Computed values

Crystal & Symmetry & Method & Result \\
\hline
MgAl₂H₈ (magnesium tetrahydroaluminate) & #164 & r²SCAN+rVV10 & density of states effective mass for electrons 1.5 mₑ; effective density of states for electrons at T = 300 K 4.8e+19 cm⁻³; CB1–CB2 separation 0.64 eV; hole eff. mass 1.6 mₑ; hole density-of-states effective mass 4.5 mₑ; hole effective density of states (Nv) at 300 K 2.4e+20 cm⁻³ \\
BiAg₂F₆ & #12 & r²SCAN & principal component of the electric field gradient at the silver site -8.00 ×10²¹ V/m²; Ag-site field-gradient asymmetry parameter 0.54; principal component of the electric field gradient at the bismuth site -11.3 ×10²¹ V/m²; Bi-site field-gradient asymmetry parameter 0.15; Bi quadrupolar coupling magnitude 115 MHz; max. NQR freq. (Bi) 19.2 MHz \\